We ran r²SCAN+rVV10 on monoclinic La$_{6}$P$_{5}$Te (C2/m) and found that its elastic constant (C44) is 60.0 GPa, its elastic constant (C55) is 60.3 GPa, its elastic constant (C66) is 46.1 GPa, its elastic constant (C15) is -19.7 GPa, its elastic constant (C25) is 20.3 GPa and its elastic constant (C35) is 0.0 GPa. We ran DFT (r2SCAN) on monoclinic MnCu$_{6}$Ge$_{2}$ (C2/m) and found that its formation energy is 0.06 eV/atom.